| Formula | Case | Method | Remark | Net Rh growth per cycle (300 °C) [atoms/nm²] |
|---|---|---|---|---|
| thermal ALD of Rh on Rh(100) from [RhCl(PF3)2]2, then Si2H6 | doses: 10 Pa for 2 s then 100 Pa for 10 s, with 5 s purges | a mean-field microkinetic model on RPBE//rev-vdW-DF2 (worse than guessing on published processes) | this model missed its lab check; some by-products' volatility is assumed; unlimited, CVD-like growth from an endless supply of gas; growth counts as unlimited only by its amount, and may be saturated | 32 |